First-principles data

DFT-PBE predicts that bcc iron (Im-3m, No. 229) has a density of states within about 0.4 eV of the Fermi level of 0.927 states/eV per atom, a spin polarisation near the Fermi level of 33.92 % and a largest spin moment on one atom of 2.198 μB. Experimentally, it has an ordered moment of 2.18 μB (for Fe, net of 3d and 4s parts, neutron diffraction).
DFT-PBE gives the neutral Si vacancy (next to 1 Al and 3 Cd) in BaCdAlSi2 (P3m1, No. 156) (30-site supercell) (remark: doubtful) a density of states within about 0.4 eV of the Fermi level of 0.406 states/eV per atom.
optB88-vdW predicts that TaMoS4 (P-6m2, No. 187) (remark: doubtful) has a density of states within about 0.4 eV of the Fermi level of 0.332 states/eV per atom.
MS2 gives the neutral Ru vacancy in CoRuAl2 (Fm-3m, No. 225) (32-site supercell) (remark: doubtful) a density of states within about 0.4 eV of the Fermi level of 0.390 states/eV per atom.
DFT-PBE gives substitutional Ni on the Au site (next to 12 Au) in CuAu7 (Fm-3m, No. 225) (doped with 14.3% nickel) a density of states within about 0.4 eV of the Fermi level of 0.489 states/eV per atom.
DFT (r2SCAN) predicts that NiAs (Cmc21) has a density of states within about 0.4 eV of the Fermi level of 0.488 states/eV per atom.
LAK predicts that Sn2Si4C5Ge (P3m1, No. 156) has a density of states within about 0.4 eV of the Fermi level of 0.097 states/eV per atom.
DFT-PBEsol predicts that substitutional Ag on the Hg site in Na2HgSn (F-43m, No. 216) (1 of 8 replaced) has a density of states within about 0.4 eV of the Fermi level of 0.171 states/eV per atom.
LAK predicts that the neutral N vacancy in ScCu2N2I (P-6m2, No. 187) (24-site supercell) has a density of states within about 0.4 eV of the Fermi level of 0.457 states/eV per atom.
DFT (r2SCAN) gives Zr4SiN3 (P2/m, No. 10) a density of states within about 0.4 eV of the Fermi level of 0.393 states/eV per atom.
optB88-vdW gives monoclinic niobium ditelluride (C2/m, No. 12) a density of states within about 0.4 eV of the Fermi level of 0.440 states/eV per atom.
DFT-PBEsol predicts that Ba2CuH6 (Cmce) has a density of states within about 0.4 eV of the Fermi level of 0.170 states/eV per atom.
DFT (r2SCAN) predicts that substitutional C on the N site in tungsten mononitride (P6_3mc, No. 186) (1 of 18 replaced) has a density of states within about 0.4 eV of the Fermi level of 0.629 states/eV per atom.
vdW-DF2 predicts that substitutional K on the Sr site in strontium digallide (P6/mmm, No. 191) (1 of 8 replaced) has a density of states within about 0.4 eV of the Fermi level of 0.460 states/eV per atom.
r²SCAN+rVV10 predicts that a neutral Mo vacancy in Ti2MoSi6 (C222) (36-atom cell) has a density of states within about 0.4 eV of the Fermi level of 0.331 states/eV per atom.
DFT-PBE predicts that Zr10SiAsSb6 (P-31m, No. 162) has a density of states within about 0.4 eV of the Fermi level of 0.487 states/eV per atom.